Calculated properties

skutterudite iridium triarsenide, nitrogen substituting for arsenic by r2SCAN with HSE06 band edges (remark: further charges may be stable) => charge-state transition level (-1/-2) referenced to the VBM 0.20 eV, charge-state transition level (-1/-2) under the CBM 0.55 eV
Sr3CaO4 (Cmmm), Li on Sr's site, site 2a at 0 0 0 by r2SCAN with HSE06 band edges (remark: further charges may be stable) => charge-state transition level (0/-1) referenced to the VBM 0.83 eV, charge-state transition level (0/-1) under the CBM 3.98 eV